Crystal & System & Method & Remark & Activation barrier from the separately adsorbed reactants [eV] \\
\hline
reaction Ru(PhEt)(chd)* + O* → Ru(cyclo[C(CHCH3)CHCHCHCHCH])(chd)* + OH* on Ru(0001) & PhEt: ethylbenzene, chd: 1,3-cyclohexadiene & rev-vdW-DF2 & this method missed its lab check & 1.38 \\